First-principles data

Calculations on trigonal Ca1 Mn1 O6 Ru1 (P312, No. 149) with r2SCAN+U yield an electron occupation of the 3d subshell per manganese atom of 4.8, an E_F-referenced center of mass of the occupied Mn 3d partial DOS of -4.25 eV, an electron occupation of the 4d subshell per ruthenium atom of 5.4, an E_F-referenced center of mass of the occupied Ru 4d partial DOS of -4.82 eV, an electron occupation of the 2p subshell per oxygen atom of 4.9 and an E_F-referenced center of mass of the occupied O 2p partial DOS of -3.20 eV. With r2SCAN+rVV10, we obtain for alpha-GaGeTe an electron occupation of the 4s subshell per gallium atom of 1.2, a normalized first moment of the occupied Ga 4s projected density of states about the VBM of -7.33 eV, an electron occupation of the 4p subshell per gallium atom of 1.9, an electron occupation of the 4s subshell per germanium atom of 1.3, a normalized first moment of the occupied Ge 4s projected density of states about the VBM of -9.28 eV and an electron occupation of the 4p subshell per germanium atom of 2.7.